Computed values

compound & space group & method & cell volume per atom [Å³/atom] \\
\hline
Li2HfTeO6 & R3 & HSE & 10.6 \\
potassium thallium iodide (KTlI$_{2}$) & Amm2 & r2SCAN+rVV10 & 39.2 \\